Computed values

## amorphous HfO₂ surface bearing 6.7 OH groups per nm², reaction O-H* + WCl5 → O-WCl4* + HCl, in-plane cell area 1.19 nm², pressure of the gas 10 Pa
transition-state theory on optB88-vdW//r²SCAN+rVV10 results
remark: r2SCAN+rVV10 missed its lab check on sticking probabilities; a higher saddle may lie on the way; includes a rearrangement of the surface; one patch of a glass that a learned potential made; other bonds change too; the saddle may be that of another motion; with estimated vibrations
log10 of the net rate per site in s⁻¹, ignoring competing reactions (150 °C): 2.1
log10 of the net rate per site in s⁻¹, ignoring competing reactions (250 °C): 3.9
log10 of the net rate per site in s⁻¹, ignoring competing reactions (350 °C): 4.0
log10 of the net rate per site in s⁻¹, ignoring competing reactions (450 °C): 4.0

## amorphous InGaZnO4 of low density (4.75 g/cm³), In atom (neighbours O at 2.03, 2.07, 2.12, 2.19 and 2.27 Å; nearest metal Zn at 2.98 Å; 4.43 Å from the defect) at interstitial H (charge 0; as H on metal; nearest metals Zn at 1.6 Å, Ga at 3.5 Å, Ga at 4.1 Å, Ga at 4.2 Å and In at 4.4 Å)
r²SCAN results
remark: a learned potential made the glass; this form is never the stable one in HSE06
net s spin on the atom (in its PAW sphere): -0.003 electrons
net p spin on the atom (in its PAW sphere): -0.001 electrons
net d spin on the atom (in its PAW sphere): 0.002 electrons

## amorphous SiO₂ surface bearing 4.1 OH groups per nm², reaction tBuCOOH → O2CtBu* + H* (by O-H scission, opening one of the surface's Si-O bonds; tBuCOOH = pivalic acid), in-plane cell area 1.45 nm², pressure of the gas 10 Pa
transition-state theory on r²SCAN+rVV10 results
remark: this method missed its lab check on sticking probabilities; one patch of a glass that a learned potential made; the product can fall back, so it assumes a further step that takes 1 s; the slab has a lower form; with estimated vibrations
log10 of the net rate per site in s⁻¹, ignoring competing reactions (150 °C): -6.1
log10 of the net rate per site in s⁻¹, ignoring competing reactions (250 °C): -7.5
log10 of the net rate per site in s⁻¹, ignoring competing reactions (350 °C): -8.7
log10 of the net rate per site in s⁻¹, ignoring competing reactions (450 °C): -9.6

## scission of surface-bound RuCl₂(CO)₂ into surface-bound RuCl₂(CO) and CO on Ru(0001) predosed with I to 4.9 atoms/nm², 1.02 nm² cell
rev-vdW-DF2 results
remark: this method missed its lab check on clean surfaces' barriers; the barrier may be too low, as DFT didn't follow the whole path
activation barrier from the adsorbed reactant: 0.68 eV
reverse activation barrier from the separately adsorbed products: 1.84 eV